Computed values

Crystal	Symmetry	Method	Remark	Result
CaHfN2	I41/amd	DFT-PBEsol	doubtful: the gap is so narrow that the bands may be crossed or inverted	calculated band gap 0.1 eV
Sc2RhNi intermetallic	P4/mmm	PET-OMat-S (machine-learned potential)	without LO-TO splitting	highest zone-center phonon frequency 304 cm⁻¹
scandium gallium aluminum nitride (ScGaAl2N4)	Cmmm	PBEsol on HSE06 bands + SOC	-	electron mobility at 300 K (mean over directions) 234.4 cm²/(V s); electron mobility at 300 K (along the stress) 344.9 cm²/(V s); electron mobility at 300 K (across the stress, on average) 179.2 cm²/(V s); hole mobility at 300 K (mean over directions) 97.12 cm²/(V s); hole mobility at 300 K (along the stress) 164.9 cm²/(V s); hole mobility at 300 K (across the stress, on average) 63.21 cm²/(V s)
Sr2F2ClBr	P4mm	HLE16	-	mean electronic relative permittivity 2.526; long-wavelength refractive index (mean over directions) 1.589; birefringence (extraordinary less ordinary index) -0.030
Pd3Hg intermetallic	I4/mmm	hybrid DFT (HSE06)	-	calculated band gap 0.0 eV
Li2MgBr2Cl2	Cmmm	hybrid DFT (HSE06)	-	calculated band gap 6.3 eV
Zr3IrGa5 intermetallic	P-62m	PET-OMat-S (machine-learned potential)	-	lowest optical phonon at the zone centre (negative if imaginary) 103.9 cm⁻¹
Pt2PdZn4 intermetallic	I4/mmm	DFT (r2SCAN)	-	density of states within about 0.2 eV of the Fermi level 0.230 states/eV per atom